{"compound": "Y2ZrP3", "space_group": "I4/mmm", "method": "r2SCAN", "remark": "without LO-TO splitting", "highest Γ-point phonon frequency [cm⁻¹]": 334}
{"compound": "Ga2AlP3", "space_group": "Cmc2_1, orthorhombic", "method": "PBEsol", "E_f [eV per atom]": -0.46}
{"compound": "wurtzite silicon carbide", "system": "+2.4% uniaxial strain along [1-100]", "method": "SCAN+rVV10", "total energy per atom referenced to zero strain [meV atom⁻¹]": 9.192, "uniaxial normal stress (compression negative) [GPa]": 11.91}
{"compound": "Au3In", "space_group": "Pmmn, orthorhombic", "system": "+0.75% biaxial strain in the (001) plane", "method": "PBEsol", "lowest optical phonon frequency at Γ (imaginary shown as negative) [cm⁻¹]": 47.61}